hydroxylated α-Al2O3(0001), with 15.3 bridging OH per nm², band of the symmetric Ru-C stretch of CH bonded to two C and Ru (one mode per cell) at the reacting site after the step O-H* + Ru(EtCp)2 → O-Ru(EtCp)* + EtCpH, 1.4 nm² cell | DFT (PBEsol) (remark: the product may have lower forms) | average length of the stretching bonds 2.095 Å
α-cristobalite SiO2(101) with 4.9 single silanols per nm², band of the O-H stretch of hydrogen-bonded OH bonded to Si (one mode per cell) at the reacting site after the step O-Ru(C5H5)* + H2O → O-Ru(OH)* + CpH (earlier: RuCp2 binds at O-H and loses Cp as CpH), 1.6 nm² cell | rev-vdW-DF2 (remark: the product may have lower forms) | average length of the stretching bonds 0.992 Å
hydroxylated monoclinic HfO2(001), with 7.6 bridging OH per nm², band of the O-H stretch of OH bonded to two Hf (the higher in wavenumber of 2 such; one mode per cell) at the reacting site after the step O-H* + O-MoO2Cl* → (O)2MoO2* + HCl (earlier: MoO2Cl2 binds at O-H and loses Cl as HCl), 1.1 nm² cell | r2SCAN+rVV10 (remark: the product may have lower forms) | average length of the stretching bonds 0.959 Å | k∥ (Cartesian, interatomic, along the bond) 50.4 eV/Å²
β-Si3N4(0001) covered with NH2 (6.0 nm⁻²) and NH (6.0 nm⁻²), band of the antisymmetric N-H stretch of weakly hydrogen-bonded NH2 bonded to Hf and Si (one mode per cell) at the reacting site after the step N-H* + HfBr4 → N-HfBr3* + HBr, 1.5 nm² cell | DFT (PBEsol) (remark: the product may have lower forms) | average length of the stretching bonds 1.027 Å